{"formula": "AlN", "sg": "F-43m", "case": "(110) surface, 12.4 Å film", "xc": "LAK", "valence band maximum below the vacuum level [eV]": 5.85, "experiment": "AlN (P63mc): ionisation energy = 9.5 eV (air-exposed epitaxial film, unchanged after sputter and anneal, synchrotron ARUPS)"}
{"formula": "SnPt2S2Se4", "sg": "C2", "case": "sheet, 2 layers", "xc": "rev-vdW-DF2", "valence band maximum below the vacuum level [eV]": 5.88}